Simulation summary

Formula; Symmetry; System; Theory; Remark; Energy of the overall reaction per atom removed [eV]
(110) ZnF2 surface; -; reaction Zn* + 2 F* + 2 SiI4(g) → Zn vacancy + ZnI2(g) + 2 SiFI3(g) at a top Zn atom (originally bonded to 5 F), 1.65 nm^2 surface supercell; rev-vdW-DF2//r2SCAN+rVV10; r2SCAN+rVV10 missed its lab check on which materials etch; 0.39
amorphous Al2O3 (7.2 F nm⁻²); -; reaction Al* + 3 F* + 2 HNMe2(g) → Al vacancy + AlF(NMe2)2(g) + 2 HF(g) at a top Al atom (originally bonded to 2 O and 2 F), 1.11 nm^2 surface supercell; HSE06-D3(BJ)//r2SCAN+rVV10; "r2SCAN+rVV10 missed its lab check on which materials etch; one patch of a glass that a learned potential made; the surface is metastable, as it has a lower form"; 5.09
bulk ZnCl2; Pna21; etch reaction ZnCl2(s) + NMe3(g) → ZnCl2(NMe3)(g); r2SCAN+rVV10; -; 0.45
amorphous HfO2 (6.7 F nm⁻²); -; reaction Hf* + 4 F* + 3 Hacac(g) → Hf vacancy + HfF(acac)3(g) + 3 HF(g) at a top Hf atom (originally bonded to 5 F and 1 O), 1.19 nm^2 surface supercell; HSE06-D3(BJ)//r2SCAN+rVV10; "r2SCAN+rVV10 missed its lab check on which materials etch; one patch of a glass that a learned potential made; the surface is metastable, as it has a lower form"; 3.74